First-principles data

HSE06 predicts that Y3Ru2Zn4 in C2/m has a DOS within ~0.2 eV of E_F of 0.435 states/eV per atom.
MS-B86bl predicts that VNi in Pmma (remark: doubtful: it includes the strain energy of another functional's geometry) has a formation energy from the elements of -0.21 eV atom⁻¹.
PET-MAD-S 1.6 (machine-learned potential) predicts that CdSr4O5 in C2/m (remark: without LO-TO splitting) has a highest Γ-point phonon frequency of 429 cm⁻¹.
HSE06 gives CrTi2SiC4 in #156 (remark: doubtful: it includes the strain energy of another functional's geometry) a formation energy from the elements of -0.01 eV atom⁻¹.
r2SCAN gives Ru2CuAl4 in #166 a volume of 14.2 A^3/atom.
r²SCAN+D3(BJ) gives butter of arsenic in #148 (external pressure of 6 GPa) a theoretical lowest direct bandgap of 3.651 eV.
BEEF-vdW predicts that V8Zn in #139 (remark: doubtful: the average over energy may be far from the value at the Fermi level itself, and can even change the other way) has a DOS within ~0.2 eV of E_F of 1.277 states/eV per atom.
PBEsol predicts that CaMnF6 in P312 (remark: doubtful) has a m_e* of 8.34 m_e.